DFT results

Compound  Space group  Case  Functional  Remark  Result
NaCsF2  #166  biaxially strained by +1% in the (0001) plane  revPBE  -  volume 22 Å3/atom
Fe4TiLaSi4  #12  +1.5% strain applied along the [010] axis  BLYP  -  calculated E_gap 0.0 eV
Ga2NiS2Se2  #5  -  PBEsol  -  formation energy from the elements -0.5 eV atom⁻¹
TaTiN2  #123  -  PBEsol  -  D_calc 10.75 g/cm³; avg. NN distance r_NN 2.141 Å; lattice parameter a 3.044 Å; lattice parameter c 4.283 Å; mean Ta-site bond distance (CN = 6) 2.149 Å
IrSi  P213  -  HSEsol  -  calculated E_gap 0.0 eV
Mg2SSe  #156  +2% axial strain along [0001] at fixed cross-section  PBE0@PBE  -  calculated E_gap 4.4 eV
ZrHfCN  #10  relaxed from P2/m polymorph 1  PBEsol  -  volume 12 Å3/atom
Ti2SrBaO6  #160  biaxially strained by -3% in the (0001) plane  rigid-ion Morse (force field)  doubtful  E_strain 28.55 meV/atom; average of the two in-plane principal stresses (tension taken as positive) -12.95 GPa
W2S3Te  #156  -3.6% strain applied along the [1-100] axis  GW (G₀W₀@LDA)  -  calculated E_gap 1.0 eV
NiRu  #123  +4.5% [001]/[100] shear strain  WC  -  calculated E_gap 0.0 eV
Co2PtPdNi4  Pmmm  -  PBEsol  -  mean density of states in a window of roughly ±0.2 eV centred on E_F 1.448 states/eV per atom; spin polarisation near the Fermi level -76.02 %; largest atomic spin magnetic moment 1.785 Bohr magnetons
NaScF4  #166  +2.4% strain applied along the [0001] axis  GW (G₀W₀@PBE)  -  calculated direct band gap 10.60 eV